DFT results

Task: estimate the r²SCAN with semicore states result for an O atom (bonded to 1 Ga and 3 Zn at 1.92 to 2.31 Å) in amorphous phase of InGaZnO4 (270 K/ps quench) (pristine structure from quench run 8) (remark: such values missed their lab check; a learned potential made the glass).
Answer: oxygen-17 quadrupolar coupling C_Q -2.93 MHz